Calculated properties

Ag<sub>3</sub>Au<sub>12</sub>Mn (P4/mmm, #123), In-on-Ag substitution (site 1 of 2), on 1 of 6 sublattice sites; optB86b-vdW; D(E) averaged from about 0.4 eV below to about 0.4 eV above E<sub>F</sub>: 0.335 states/eV per atom; spin polarization around the Fermi energy: -12.79 %; total spin moment per cell: 8.843 μ_B; max. atomic spin moment m<sub>s</sub>: 4.004 μ_B
As<sub>2</sub>HfMn (P-3m1, #164), P-on-As substitution (next to 3 Hf and 3 Mn), on 1 of 16 sublattice sites; PBEsol; D(E) averaged from about 0.4 eV below to about 0.4 eV above E<sub>F</sub>: 0.513 states/eV per atom; spin polarization around the Fermi energy: -10.80 %; total spin moment per cell: 25.6 μ_B; max. atomic spin moment m<sub>s</sub>: 3.163 μ_B
HfSi<sub>2</sub> (C2/c, #15), In-on-Si substitution (next to 4 Hf and 4 Si), on 1 of 20 sublattice sites; BEEF-vdW; D(E) averaged from about 0.4 eV below to about 0.4 eV above E<sub>F</sub>: 0.240 states/eV per atom
TiW<sub>7</sub> (Im-3m, #229); r2SCAN; D(E) averaged from about 0.4 eV below to about 0.4 eV above E<sub>F</sub>: 0.431 states/eV per atom
Ag<sub>6</sub>SnZn<sub>6</sub> (C2/m, #12), neutral Ag vacancy (site 3 of 3), supercell size: 26 atoms; PBEsol; D(E) averaged from about 0.4 eV below to about 0.4 eV above E<sub>F</sub>: 0.290 states/eV per atom
CoCuInSb (Pmn2<sub>1</sub>, #31); LDA; D(E) averaged from about 0.4 eV below to about 0.4 eV above E<sub>F</sub>: 0.541 states/eV per atom
MgP<sub>2</sub>Pt<sub>7</sub>Sb<sub>2</sub> (C2/m, #12); MS-PBEl; D(E) averaged from about 0.4 eV below to about 0.4 eV above E<sub>F</sub>: 0.380 states/eV per atom
Rh<sub>8</sub>W (I4/mmm, #139); r2SCAN; D(E) averaged from about 0.4 eV below to about 0.4 eV above E<sub>F</sub>: 0.957 states/eV per atom
GeNiSn<sub>2</sub>Sr (I4mm, #107), neutral Sr vacancy, supercell size: 25 atoms; BEEF-vdW; D(E) averaged from about 0.4 eV below to about 0.4 eV above E<sub>F</sub>: 0.404 states/eV per atom
NbIr2 (P-1); OFR2; D(E) averaged from about 0.4 eV below to about 0.4 eV above E<sub>F</sub>: 0.705 states/eV per atom
Cu5SnAs (P4/mmm); PBEsol; D(E) averaged from about 0.4 eV below to about 0.4 eV above E<sub>F</sub>: 0.271 states/eV per atom
AsSbU (P4/nmm, #129), neutral Sb-on-As antisite defect, supercell size: 24 atoms; SOGGA11; D(E) averaged from about 0.4 eV below to about 0.4 eV above E<sub>F</sub>: 1.983 states/eV per atom; spin polarization around the Fermi energy: 0.40 %; max. atomic spin moment m<sub>s</sub>: 1.681 μ_B
Al<sub>9</sub>Ga<sub>13</sub>In<sub>2</sub>N<sub>15</sub>P<sub>9</sub> (Cm, #8), intermediate pair; r2SCAN+SOC; D(E) averaged from about 0.4 eV below to about 0.4 eV above E<sub>F</sub>: 0.054 states/eV per atom
Te<sub>4</sub>TiZr (P2/m, #10), Sn-on-Ti substitution, on 1 of 4 sublattice sites; MS1; D(E) averaged from about 0.4 eV below to about 0.4 eV above E<sub>F</sub>: 0.349 states/eV per atom
GaRu<sub>2</sub>V (Fm-3m, #225), Fe-on-Ru substitution, on 1 of 16 sublattice sites; AM05; D(E) averaged from about 0.4 eV below to about 0.4 eV above E<sub>F</sub>: 0.339 states/eV per atom
Pt9CuZn2 (P4/mmm), Au substituting for Zn, 25% Au; rev-vdW-DF2; D(E) averaged from about 0.4 eV below to about 0.4 eV above E<sub>F</sub>: 0.839 states/eV per atom
Nb2V3Fe (R-3m), Mn substituting for Fe, 1 in 4; revTPSS; D(E) averaged from about 0.4 eV below to about 0.4 eV above E<sub>F</sub>: 0.952 states/eV per atom
CaGaSc (P4/nmm, #129), Al-on-Ga substitution, on 1 of 8 sublattice sites; HISS (remark: doubtful: the average over energy may be far from the value at the Fermi level itself, and can even change the other way); D(E) averaged from about 0.4 eV below to about 0.4 eV above E<sub>F</sub>: 0.349 states/eV per atom
Nb<sub>2</sub>PZr (Cmcm, #63), Hf-on-Nb substitution, on 1 of 12 sublattice sites; r2SCAN; D(E) averaged from about 0.4 eV below to about 0.4 eV above E<sub>F</sub>: 0.520 states/eV per atom
BaCa<sub>2</sub>PtSr (P4/mmm, #123), neutral B interstitial, supercell size: 30 atoms; rMS-RPBEl; D(E) averaged from about 0.4 eV below to about 0.4 eV above E<sub>F</sub>: 0.803 states/eV per atom
FePtTa<sub>4</sub> (P4/mcc, #124); r2SCAN+rVV10; D(E) averaged from about 0.4 eV below to about 0.4 eV above E<sub>F</sub>: 0.857 states/eV per atom
Ba<sub>2</sub>MgSr (P4/mmm, #123), Ca-on-Mg substitution, on 1 of 8 sublattice sites; HSE03; D(E) averaged from about 0.4 eV below to about 0.4 eV above E<sub>F</sub>: 1.151 states/eV per atom
TiCuAl (P-6m2), neutral Cu-on-Al antisite, 36-atom cell; HISS; D(E) averaged from about 0.4 eV below to about 0.4 eV above E<sub>F</sub>: 0.534 states/eV per atom
Pt5NiGeSi2 (C2), neutral Si-on-Ge antisite, 36-atom cell; LDA; D(E) averaged from about 0.4 eV below to about 0.4 eV above E<sub>F</sub>: 0.334 states/eV per atom